First-principles data

Compound  Case  Functional  Remark  Result
baddeleyite-type hafnium oxide  pair made of substitutional S on the O site and substitutional La on the Hf site (S_O–La_Hf), charge 0, spin 1/2, on the O site with 3 Hf at a mean 2.08 Å, about C1 symmetry, nucleus: Hf with 6 O at 2.05 to 2.20 Å and 1 S at 2.49 Å, 2.49 Å from the atom with the most spin  PBEsol on HSE06 geometries  this charge is never the stable one; the isotropic part lacks core polarization  isotropic ¹⁷⁷Hf hyperfine coupling a -9.29 MHz; axial ¹⁷⁷Hf hyperfine coupling b (A∥ = a + 2b) -0.44 MHz
α-cristobalite SiO2(101) with 4.9 single silanols per nm²  band of the Si-O stretch of OH bonded to Si (2 modes per cell) at the reacting site after the step O-HfI3* + NH3 → O-HfI2(NH2)* + HI (earlier: HfI4 binds at O-H and loses I as HI), 1.6 nm² cell  PBEsol  another conformer than in r2SCAN+rVV10; the product may have lower forms  mean length of the stretching bonds 1.620 Å